Calculated properties

Calculations on the (100) surface of C54 TiSi2 (Fddd) (3.6 Å film) with WC (remark: doubtful: it includes the strain energy of another functional's geometry) yield an E_surf of 2.15 J m⁻².

Calculations on the (100) surface of CoNi2Si6 (Immm) (5.7 Å film) with DFT (PBEsol) yield an E_surf of 1.77 J m⁻².

With PET-OMAD-S (machine-learned potential), we obtain for the delafossite CoO2Pt (11-20) surface (slab thickness = 7.0 Å) an E_surf of 1.90 J m⁻².

Calculations on the (0001) surface of akimotoite (MgO3Si) (slab thickness = 9.2 Å) with r2SCAN meta-GGA (remark: doubtful: it includes the strain energy of another functional's geometry) yield an E_surf of 1.17 J m⁻².

With EAM (force field), we obtain for the monoclinic intermetallic Fe5Ni2 (100) surface (C2/m) (slab thickness = 8.2 Å) an E_surf of 1.70 J m⁻².

Calculations on the trigonal ordered ZnS0.5Se0.5 (11-20) surface (P3m1) (slab thickness = 7.8 Å) with PBEsol+D3(BJ) (remark: doubtful: it includes the strain energy of another functional's geometry) yield an E_surf of 0.65 J m⁻².

Calculations on the hexagonal ordered Sr0.5Ca0.5O (11-20) surface (P-6m2) (slab thickness = 3.4 Å) with rigid-ion Morse (force field) (remark: doubtful: the cell's symmetry or starting geometry may have kept it from a lower structure) yield an E_surf of 1.15 J m⁻².

With MACE-MPA-0 (machine-learned potential), we obtain for the (100) surface of SrRu2As2 (I4/mmm) (6.3 Å film) an E_surf of 1.32 J m⁻².

Calculations on the rhombohedral intermetallic RuMo (11-20) surface (R-3m) (slab thickness = 5.5 Å) with DFT (PBE) yield an E_surf of 2.52 J m⁻².

With BLYP, we obtain for the (10-10) surface of ZrAlN2 (P-3m1) (10.4 Å film) (remark: doubtful: it includes the strain energy of another functional's geometry) an E_surf of 1.21 J m⁻².

Calculations on the cubic nickel silicide NiSi2 (111) surface (Fm-3m) (slab thickness = 18.7 Å) with DFT (PBE) (remark: doubtful: it includes the strain energy of another functional's geometry) yield an E_surf of 1.01 J m⁻².

When ZrO2 (tetragonal, P42/nmc) is measured, the mean surface energy is 0.9 J/m² (nanostructure, surface enthalpy, nanocrystalline samples, area from XRD crystallite size, oxide melt solution calorimetry). With r2SCAN+D3(BJ), we obtain for the tetragonal zirconium oxide ZrO2 (101) surface (P42/nmc) (slab thickness = 8.8 Å) an E_surf of 1.47 J m⁻².

Calculations on the (100) surface of YCrO3 (Pnma) (11.1 Å film) with MACE-MPA-0+D3(BJ) (machine-learned potential) (remark: not the ground state) yield an E_surf of 1.81 J m⁻².

Calculations on the zinc-blende BP (110) surface (slab thickness = 9.6 Å) with DFT (PBE) yield an E_surf of 1.95 J m⁻².

Calculations on the orthorhombic rhodium iridium oxide RhIrO4 (010) surface (Cmmm) (slab thickness = 12.7 Å) with DFT (PBEsol) yield an E_surf of 1.35 J m⁻².

Calculations on the tetragonal CNTi4 (100) surface (I-4m2) (slab thickness = 4.2 Å) with DFT (PBEsol) yield an E_surf of 2.05 J m⁻².

As measured, Al2O3 (phase not stated) has a mean surface energy of 0.905 J/m² (polycrystal). Calculations on the θ-Al2O3 (001) surface (C2/m) (slab thickness = 16.4 Å) with DFT (PBEsol) yield an E_surf of 1.68 J m⁻².

With MEAM (force field), we obtain for the (11-20) surface of NiPd (R-3m) (5.4 Å film) an E_surf of 1.66 J m⁻².

With DFT (PBE), we obtain for the marcasite FeTe2 (001) surface (Pnnm) (slab thickness = 3.8 Å) (remark: doubtful: it includes the strain energy of another functional's geometry) an E_surf of 0.85 J m⁻².

Calculations on the orthorhombic GePdPtSi (110) surface (Pmc21) (slab thickness = 9.3 Å) with PET-OMAD-S (machine-learned potential) yield an E_surf of 1.11 J m⁻².

Experimentally, TiO2 (rutile, P42/mnm) has a mean surface energy of 2.2 J/m² (calorimetry). With DFT (PBE), we obtain for the (100) surface of TiO2-II (Pbcn) (4.6 Å film) an E_surf of 0.99 J m⁻².

With DFT (PBE), we obtain for the rhombohedral gallium aluminum oxide GaAlO3 (0001) surface (R-3) (slab thickness = 4.4 Å) (remark: doubtful: it includes the strain energy of another functional's geometry) an E_surf of 1.35 J m⁻².

With r2SCAN+SOC, we obtain for the (11-20) surface of Ta2C (R-3m) (7.7 Å film) (remark: doubtful: it includes the strain energy of another functional's geometry) an E_surf of 3.60 J m⁻².

With PET-MAD-S 1.6 (machine-learned potential), we obtain for the orthorhombic intermetallic W2Mo (010) surface (Cmmm) (slab thickness = 9.5 Å) an E_surf of 3.85 J m⁻².